First-principles data

With LDA on r2SCAN+rVV10 geometries, we obtain for a substrate-free Hf0.5Zr0.5O2 film 6 cation layers thick, cut parallel to the (-111) plane of the monoclinic P21/c crystal (plane-by-plane Hf–Zr alternation, no passivation, In_Hf ×2 and V_O ×1 per 44 Å², dopants in the second cation plane) (remark: the same calculation in r2SCAN+rVV10 missed its lab check; includes a move of the O vacancy to the surface) an energy change on moving In from the film's middle to the site, negative if favorable of -0.354 eV per In.

Calculations on a substrate-free ZrO2 film 6 cation layers thick, cut parallel to the (-111) plane of the monoclinic P21/c crystal (clean surfaces, 2 In substituting for Zr and 1 O vacancy per 44 Å² cell, dopants in the surface cation layer) with one-shot HSE06 on r2SCAN+rVV10 orbitals and geometries (remark: the same calculation in r2SCAN+rVV10 missed its lab check) yield an energy change on moving In from the film's middle to the site, negative if favorable of -0.799 eV per In.